| compound | symmetry | system | method | Seebeck coefficient at 300 K (doping 1e+18 per cm³) [μV/K] | Seebeck coefficient at 300 K (doping 1e+19 per cm³) [μV/K] | Seebeck coefficient at 300 K (doping 1e+20 per cm³) [μV/K] | Seebeck coefficient at 300 K (doping 1e+21 per cm³) [μV/K] |
|---|---|---|---|---|---|---|---|
| Sr2Bi2O2Se3 | C2/m | electrons | HSE06+SOC | -554 | -356 | -165 | -23 |
| brucite MDH | P-3m1, no. 164 | mobile holes (h⁺) | HSE06+SOC | 746 | 548 | 352 | 165 |
| SnZn2GeAs4 | I-4, no. 82 | mobile holes (h⁺) | HSE06+SOC | 431 | 240 | 96 | 38 |
| GeSi2As3 | C2/m, no. 12 | mobile holes (h⁺) | HSE06+SOC | 530 | 332 | 138 | 15 |